First-principles data

Within DFT-LDA, the (010) surface of AlBN2 in Pmc21 (10.0 Å slab) is found to have an ionization energy of 5.45 eV.

The (010) surface of polar orthorhombic zirconia (15.2 Å slab) was studied in r2SCAN meta-GGA, where its ionization energy equals 7.32 eV.

The (10-10) surface of InGa5N6 in P31m (14.6 Å film) was studied in HSE06@PBE, where its ionization energy equals 6.79 eV.

A freestanding sheet of Hf4PtS8Se2 in Cm (1L) was studied in r²SCAN+D3(BJ)-ATM, where its ionization energy equals 6.13 eV.

Within GGA-PBEsol, the (11-20) surface of Al2PAs in R3m (5.9 Å slab) is found to have an ionization energy of 5.46 eV.

Within GGA-PBE, the (11-20) surface of MgSnSTe in R3m (10.1 Å slab) is found to have an ionization energy of 4.42 eV.

The (100) surface of Zn2CdS3 in Cmc21 (17.8 Å slab) was studied in r2SCAN meta-GGA, where its ionization energy equals 6.47 eV.

The (010) surface of Nb2AsP in Imm2 (3.4 Å slab) was studied in DFT-LDA, where its ionization energy equals 5.05 eV.

Within HSEsol, a freestanding sheet of Hf2Pt2Se3STe4 (remark: doubtful: the cells may differ in a second way, such as a distortion that only some of them made, so their differences needn't come from the stated change) is found to have an ionization energy of 4.87 eV.

Within HSE06@PBE, a (100)-cut slab of Ga2PAs (~8 Å slab cut parallel to the {11-20} planes of the hexagonal parent structure) is found to have an ionization energy of 5.73 eV.

Within GGA-PBEsol, the (001) surface of diamond-cubic germanium (slab thickness 17.3 Å, H-passivated) is found to have an ionization energy of 4.45 eV.

The (11-20) surface of InGaSb2 in P3m1 (4.5 Å film) was studied in r²SCAN+rVV10, where its ionization energy equals 5.26 eV.

An Al dopant on a Hg site in a sheet of mercuric sulfate (1 in every 4 substituted) was studied in HSE06@PBE (remark: doubtful), where its ionization energy equals 7.11 eV.

A freestanding sheet of MoWSe4 was studied in GGA-PBEsol, where its ionization energy equals 5.25 eV.

The (11-20) surface of MgZnO2 in P3m1 (6.6 Å slab) was studied in GGA-PBE, where its ionization energy equals 5.80 eV.

Within r2SCAN meta-GGA, a sheet of As4SeS5 is found to have an ionization energy of 6.15 eV.